Task: estimate the r²SCAN with spin-orbit coupling result for CuHgSeI in Pmma.
Answer: electronic band gap E_g at the r²SCAN+SOC level 1.01 eV

Task: estimate the r²SCAN with spin-orbit coupling result for KCaBi in P4/nmm.
Answer: electronic band gap E_g at the r²SCAN+SOC level 1.15 eV

Task: estimate the r²SCAN with spin-orbit coupling result for Na2PoI6 in P-31m.
Answer: electronic band gap E_g at the r²SCAN+SOC level 0.71 eV

Q: What does r²SCAN with spin-orbit coupling give for CsSrBi in Pnma?
A: The electronic band gap E_g at the r²SCAN+SOC level is 1.18 eV.

Q: What does r²SCAN with spin-orbit coupling give for Hg2AuS2F in C2?
A: The electronic band gap E_g at the r²SCAN+SOC level is 1.76 eV.

Q: What does r²SCAN with spin-orbit coupling give for BaSrAg2As2 in P-3m1?
A: The electronic band gap E_g at the r²SCAN+SOC level is 0.18 eV.

Task: estimate the r²SCAN with spin-orbit coupling result for K3LaSb2 in Ibam.
Answer: electronic band gap E_g at the r²SCAN+SOC level 1.43 eV

Q: What does r²SCAN with spin-orbit coupling give for Ca4MgCdSb4 in Cm?
A: The electronic band gap E_g at the r²SCAN+SOC level is 0.57 eV.

Q: What does r²SCAN with spin-orbit coupling give for La2HfN2Se2 in I4/mmm?
A: The electronic band gap E_g at the r²SCAN+SOC level is 1.01 eV.

Task: estimate the r²SCAN with spin-orbit coupling result for BaBiO2I in Cmcm.
Answer: electronic band gap E_g at the r²SCAN+SOC level 3.14 eV

Task: estimate the r²SCAN with spin-orbit coupling result for Ba5SnSbI3 in Cm.
Answer: electronic band gap E_g at the r²SCAN+SOC level 0.18 eV

Q: What does r²SCAN with spin-orbit coupling give for LuBi(BO3)2 in P2_1?
A: The electronic band gap E_g at the r²SCAN+SOC level is 3.30 eV.

Task: estimate the r²SCAN with spin-orbit coupling result for LuHBr2 in R3m.
Answer: electronic band gap E_g at the r²SCAN+SOC level 3.96 eV

Q: What does r²SCAN with spin-orbit coupling give for Rb2AgIrBr6 in Fm-3m?
A: The electronic band gap E_g at the r²SCAN+SOC level is 0.49 eV.

Task: estimate the r²SCAN with spin-orbit coupling result for Tl2AgCuTe2 in Pmn21.
Answer: electronic band gap E_g at the r²SCAN+SOC level 0.42 eV

Task: estimate the r²SCAN with spin-orbit coupling result for RaBiO2I in Cmcm.
Answer: electronic band gap E_g at the r²SCAN+SOC level 3.05 eV